Simulation summary

Formula, Symmetry, Case, Functional, Remark, Result, measured
monoclinic Ca5 P4 V1, "P2_1/m, monoclinic", -, r²SCAN, -, largest atomic moment 2.24 μB; magnetisation 0.00 T; lead of parallel spins over the best other order -22 meV per magnetic atom, -
tetragonal aluminum phosphate, "I-4, tetragonal", -, r²SCAN, -, density 2.19 g/cm³; energy above competing phases 7 meV/atom; cohesive energy 5.91 eV/atom, AlPO4 (phase not stated): density 2618 kg/m³ (single crystal)
monoclinic Ag4 Au3 Ca3, "P2_1/m, monoclinic", -, r²SCAN, -, formation energy -0.51 eV per atom, -
monoclinic I4 Nb2 O3, "C2/c, monoclinic", -, r²SCAN, -, electronic permittivity by r2SCAN 6.00, -
tetragonal Ba3 Bi1 O4 Sn1, "P4/nmm, tetragonal", -, "PET-MAD, harmonic, on a structure that the potential relaxed and DFT didn't", -, "lowest optical phonon at Γ (negative if imaginary) by a learned potential -81 cm⁻¹; highest phonon at Γ without the LO shift by a learned potential 592 cm⁻¹; lowest phonon among the waves that double the cell (negative if imaginary) by a learned potential -88 cm⁻¹; most imaginary phonon (negative, or 0 if there is none) by a learned potential -88 cm⁻¹; top of the phonon spectrum by a learned potential 698 cm⁻¹", -
monoclinic Cu3 Ru1 Si3, "P2_1/m, monoclinic", -, r²SCAN, -, formation energy -0.06 eV per atom, -
monoclinic O5 Pt1 Y2, "C2/c, monoclinic", -, r²SCAN, -, formation energy -2.59 eV per atom, -
orthorhombic O1 Ru1 Ti2, "Pmm2, orthorhombic", -, r²SCAN, -, density 7.04 g/cm³; energy above competing phases 90 meV/atom; cohesive energy 6.36 eV/atom; states at Fermi level 0.26 per eV per atom, -
monoclinic Al9 Fe21 O40, "C2, monoclinic", -, r2SCAN+U, -, bulk modulus 187 GPa, -
hexagonal Co1 Ru1, "P6_3/mmc, hexagonal", (20-21) face, r²SCAN, -, surface energy 2.47 J/m², -
monoclinic Ba12 Bi9 Lu5 O42, "C2/m, monoclinic", -, DFT-LDA, -, volume 15.1 Å³ per atom, -
tetragonal Ag2 As2 V1, "P-4m2, tetragonal", -, r2SCAN+rVV10, -, density 6.80 g/cm³; energy above competing phases 332 meV/atom; cohesive energy 3.43 eV/atom; states at Fermi level 0.36 per eV per atom, -
tetragonal Br6 Cl1 Cs1 Mo2, "I4_1/amd, tetragonal", -, r2SCAN+U, -, bulk modulus 19 GPa, -
monoclinic Ni2 Pd4 Sc1, "P2_1/m, monoclinic", -, r²SCAN, the magnetic order is undecided, largest atomic moment 0.87 μB; magnetisation 0.19 T; size of the spin polarisation at Fermi level 49 %; lead of parallel spins over the best other order 0.0 meV per magnetic atom, -
orthorhombic Be2 Ni1, "Pnma, orthorhombic", -, r²SCAN, -, net magnetic moment 0.00 μB per atom, -
monoclinic Fe6 Li9 Mn1 O32 P8, "Pm, monoclinic", element: Li, r2SCAN+U, -, "mean binding energy of the Li 4.13 eV; mean voltage for removing all the Li 4.13 V; swelling with the Li, against the emptied crystal 6.7 %; energy above rivals with all the Li removed 90 meV per atom; specific energy as a cathode for Li 823 Wh/kg", -
orthorhombic As1 Pd8, "Cmmm, orthorhombic", "double counting: fixed, bands: r2scan, kelvin: 600", "r2SCAN+DMFT at 600 K with a fixed double counting, paramagnetic", -, paramagnet's gap by DMFT 0.0 eV; mass enhancement by DMFT 1.10, -
monoclinic In2 O5 Si1, "C2/c, monoclinic", -, r²SCAN, -, theoretical least direct gap 2.50 eV, -
Na3AlSiO4(CO3), P21/m, -, HSE, -, formation energy -2.34 eV per atom, -
tetragonal Co1 Pd2 Ti1, "P4/mmm, tetragonal", (221) face, GGA-PBEsol, -, work function 4.55 eV, -
Bi2SiTe5, R-3m, -, r2SCAN+rVV10, -, net magnetic moment 0.00 μB per atom, -
monoclinic In1 O5 Ru1 Ti2, "C2/m, monoclinic", -, r2SCAN+U, -, net magnetic moment 0.00 μB per atom, -
rhombohedral ordered Hf0.5Ti0.5N, "R-3m, rhombohedral", -, r²SCAN, -, volume 10.6 Å³ per atom, -
PtTi2O6, Pbcn, -, r²SCAN, -, net magnetic moment 0.00 μB per atom, -
Cs10MoAs14O2S2I2, P1, (001) surface, r²SCAN, -, surface energy 0.10 J/m², -
orthorhombic Cu3 O4 Pd1, "Cmmm, orthorhombic", -, r2SCAN+U, -, volume 11.2 Å³ per atom, -
orthorhombic H5 In2 O10 Tl3, "Pmn2_1, orthorhombic", (010) face, r2SCAN+rVV10, -, surface energy 0.94 J/m², -
rhombohedral F2 Pb4 S3, "R-3m, rhombohedral", -, r2SCAN+rVV10, -, density 7.47 g/cm³; energy above competing phases 128 meV/atom; cohesive energy 3.78 eV/atom; states at Fermi level 0.01 per eV per atom, -
orthorhombic As2 Ga2 Zn1, "Pmm2, orthorhombic", -, r2SCAN+rVV10, -, formation energy -0.26 eV per atom, -
Mo4B, P-4m2, -, r²SCAN, -, volume 13.5 Å³ per atom, -
GdTiO3, Pnma, -, r2SCAN+U, -, volume 11.9 Å³ per atom, -
Bi6RuO12, P-1, -, r²SCAN, -, shear modulus 25 GPa; Young's modulus 69 GPa, -